First-principles data

At the PBE0-D3(BJ) on r²SCAN+rVV10 geometries level, the reaction Ga-O + H2 → Ga-H + H-O of one molecule with one Ga-O bond in amorphous InGaZnO4 network (one site selected for a low-lying product, d(Ga–O) = 1.84 Å, attacked Ga with 4 O neighbors, leaving O with 2 Ga and 1 Zn, ∠ at O = 89° and 96° from this bond) (remark: barely checked against measurements; a learned potential made the glass; probably about 0.2 eV too low, to judge by coupled cluster on molecules; the search is unsure in glasses with a metal; reducing the cations instead may be far more favourable; leaves out any barrier to the bond's final parting) shows a transition-state energy (relative to the free gas and the empty glass) of 1.64 eV and an activation barrier (from the molecule's lowest state beside the bond) of 0.78 eV. At the CCSD(T)//ωB97X-D3(BJ) level, the gas-phase dissociative ionization e⁻ + HNiPr2 → NHiPr⁺ (rearranged) + iPr + 2 e⁻ (parent molecule: diisopropylamine) shows a thermochemical threshold energy at 0 K of 8.35 eV. At the r²SCAN+rVV10 level, an MFM capacitor at V = 0 (film: Pca21 Hf0.5Zr0.5O2 (001), both electrodes: W (110)) (8 cation planes thick, ordered alloy, bcc W strained to fit the film, abrupt single-domain model, polarization counted from cubic fluorite, with 1/2 O added and 1/2 H added for each outermost cation at its top interface, at the bottom electrode) (remark: this method missed its lab check; includes any change in the interface's bonding) shows a change in the electron barrier on polarization switching (pointing away from the electrode minus toward it) of -0.34 eV, a change in the electron barrier on polarization switching (pointing away from the electrode minus toward it, scaled to a thick film) of -0.32 eV and an effective screening length of -0.026 Å. At the r2SCAN level, Cl on the Cu site at the (101)[010] symmetric tilt grain boundary in θ-CuAl2 (solute coverage of one atom per 0.92 nm²) (remark: not checked against measurements; a lower structure of the clean boundary exists; the solute relaxes over 1 Å off that site) shows a segregation energy from a substitutional site in bulk CuAl2 (negative if bound) (most stable site) of -1.21 eV. At the r²SCAN-D4//ωB97X-D3(BJ) level, the prereaction complex for the insertion GaF3(g) + SiF2(g) → Ga(SiF3)F2(g) (spin singlet) (remark: not checked against measurements) shows an enthalpy at 298 K relative to the separated reactants of -105.4 kJ/mol. At the HSE06-D3(BJ)//r²SCAN+rVV10 level, the reaction Li(hfac)* → Li vacancy + Li(hfac)(g) at a top Li atom (originally bonded to 5 F) on LiF (100) (periodic surface cell, 1.18 nm² in area) (remark: not checked against measurements) shows a desorption energy of the etch product of 2.60 eV. According to HSE06, a Ru-for-Hf substitution (Ru(Hf)) in HfO2 in Pca21 has a distance from the Ru atom to its nearest neighbour, O (charge -4) of 2.01 Å and a displacement of the Ru atom from the lattice site (charge -4) of 1.01 Å. At the transition-state theory on r²SCAN+rVV10 level, HfCl4 adsorbed on a full inhibitor layer of ethanol (bound by EtOH → C2H5O* + ½ H2; 4.2 per nm²) on bare (111) face of platinum (1.67 nm² of surface per supercell) (remark: not checked against measurements; the reference layer relaxed to a lower form; with estimated vibrations) shows a Arrhenius activation energy of molecular desorption (250 °C) of 1.60 eV, a log10 of the prefactor of molecular desorption in s⁻¹ (250 °C) of 17.2, a log10 of the rate constant of molecular desorption in s⁻¹ (150 °C) of -1.8, a log10 of the rate constant of molecular desorption in s⁻¹ (250 °C) of 1.8 and a log10 of the rate constant of molecular desorption in s⁻¹ (350 °C) of 4.3. At the ωB97M-V//ωB97X-D3(BJ) level, gaseous Zn(CH2SiMe3)Cl (name: chloro(trimethylsilylmethyl)zinc) (remark: not checked against measurements) shows an adiabatic ionization energy of 9.15 eV, an adiabatic electron affinity of 0.38 eV and an anion vertical detachment energy of 1.42 eV. At the one-shot HSE06 on r²SCAN+rVV10 orbitals and geometries level, a slab model of the orthorhombic Pca21 ZrO2 (111) surface (free-standing, 5 cation layers) (polar c axis, coverage of 4 HF per 46 Å² on each face) (remark: not checked against measurements; includes the effect of the field from its faces' net charge) shows an excess energy per surface area (mean of both faces, relative to the crystal and free HF at 0 K) of -0.781 J/m², an energy relative to the bulk monoclinic (P21/c) phase and free HF at 0 K of -160.8 meV per cation and an energy change from the bare film (per HF taken up, negative if favorable) of -1.447 eV. According to HSE06-D3(BJ)//r²SCAN+rVV10, the reaction SbH3(g) → SbH2* + H* (dissociative adsorption) at neighbouring atoms of two dimers in one row (bare Si and bare Si) on clean silicon (001) surface with a 2×1 reconstruction (slab model with a 2.36 nm² lateral cell) (remark: not checked against measurements) has an adsorption energy before reaction (negative if bound) of -0.78 eV. At the rev-vdW-DF2 level, Hf(MeCp)2Me(OMe) adsorbed on bare β-Mo2N(001) (associative (non-dissociative) adsorption at 0.69 nm⁻²) (remark: partly dissociated, with a bond stretched by over 18%; the surface is metastable, as it has a lower form; at best metastable, as a reacted form is lower in r2SCAN+rVV10) shows a shortest bond from adsorbate Hf to surface N of 2.17 Å. At the PW6B95-D3(BJ)//ωB97X-D3(BJ) level, the gas-phase WF6···AlH3 adduct formed prior to ligand exchange to WHF5 and AlH2F (spin singlet) (remark: not checked against measurements) shows an enthalpy at 298 K relative to the separated reactants of -19.3 kJ/mol. According to PBEsol, Lu- and Ta-codoped o-Hf0.5Zr0.5O2 (Pca2₁), Lu at 3.12% and Ta at 3.12% of the cation sublattice (fully relaxed, one Hf15Zr15LuTaO64 special quasirandom structure (SQS), single-domain, x_1 along the long axis and x_3 along P, with P referenced to fluorite) (remark: not checked against measurements) has an elastic constant C11 of 373 GPa, an elastic constant C22 of 385 GPa, an elastic constant C33 of 372 GPa, an elastic constant C23 of 128 GPa, an elastic constant C13 of 114 GPa and an elastic constant C12 of 147 GPa. At the HSE06 level, F-doped amorphous Ga-Zn-O (one F_O, Ga:Zn = 1:2) (O site with Ga–O = 1.87 Å and Zn–O = 1.99, 2.20, 2.21 Å before defect formation) (remark: a learned potential made the glass; not checked against measurements; one site in one model) shows a reaction energy of filling the O vacancy (negative if favourable) (from ½F2, charge 0 when empty and +1 when filled, Fermi level at the conduction band minimum) of -3.76 eV and a reaction energy of filling the O vacancy (negative if favourable) (from ½F2, charge +2 when empty and +1 when filled, Fermi level at the conduction band minimum) of -5.03 eV. At the rev-vdW-DF2 level, SiHI(ads) → SiI(ads) + H(ads) on Si-terminated CoSi2(111) (remark: this method missed its lab check) shows an activation barrier from the adsorbed reactant of 0.73 eV.